DFT results

[r2SCAN] AgPd₂Sb₂ (C2/m), 121Sb Mössbauer spectrum: isomeric shift of Sb referred to InSb = -1.12 mm/s, Mössbauer quadrupole coupling of antimony = -2.69 mm/s, principal EFG component Vzz at the Sb site = 6.13 ×10²¹ V/m², electric field gradient asymmetry η at the antimony nucleus = 0.59
[r2SCAN] ordered Hf₀.₇₅Ti₀.₂₅Ru (Pmmm): ρλ along the worst axis = 21.2 ×10⁻¹⁶ Ω m²
[r2SCAN] MgRh₈Y₃ (R3m): principal EFG component Vzz at the Mg site = -0.11 ×10²¹ V/m², electric field gradient asymmetry η at the magnesium nucleus = 0.00, magnitude of e²qQ/h at the Mg site = 0.533 MHz, highest pure quadrupole resonance frequency of magnesium = 0.160 MHz
[r2SCAN] Mn2Pt9As (P4/mmm): occupation n_3d per Mn atom = 5.5, Mn 3d-band center vs. EF (occupied states) = -2.90 eV, occupation n_5d per Pt atom = 9.0, Pt 5d-band center vs. EF (occupied states) = -3.48 eV, occupation n_4s per As atom = 1.8, As 4s-band center vs. EF (occupied states) = -11.43 eV